First-principles data

[r²SCAN+rVV10//rev-vdW-DF2] bond scission in adsorbed CH3CH2CH3 yielding CH3CHCH3* + H* on the Si/Ti-terminated (131) plane of the C54 polymorph of TiSi2 (Miller indices for a < b < c) (remark: not checked against measurements): ΔrE for separately adsorbed species = 0.27 eV